r2SCAN+rVV10 gives Hf0.25Zr0.75O2 (Pca2₁) doped with Ti at 6.25% of the cation sublattice (fully relaxed Zr23Hf7Ti2O64 supercell, one special quasi-random structure) a mean Born effective charge on Ti atoms of 5.27 e, a mean Born effective charge on Zr atoms of 5.38 e, a mean Born effective charge on Hf atoms of 5.29 e and a mean Born effective charge on O atoms of -2.68 e.